With HSE06-D3(BJ)//r²SCAN+rVV10, we obtain for the reaction Br* + H* → HBr(g) (recombinative desorption) at two neighbouring top atoms (Ge-Br and Ge-H) on H-terminated Si(111) except at the reaction site (surface cell area 1.15 nm²) (remark: r2SCAN+rVV10 missed its lab check on barriers) an activation barrier of 2.47 eV, a reverse barrier (from the adsorbed products) of 0.06 eV and an overall barrier (largest rise from any state to a later one, desorption included) of 2.74 eV.

With HSE06+rVV10 on r²SCAN+rVV10 geometries, we obtain for Mo adatom on free-standing 1H-WS2 monolayer with a WS_6 vacancy, one W removed with all six nearest S (adsorption minimum, periodically repeated 74-atom sheet) a highest filled level relative to the vacuum (on the atom's side) of -5.90 eV and a lowest empty level relative to the vacuum (on the atom's side) of -5.19 eV.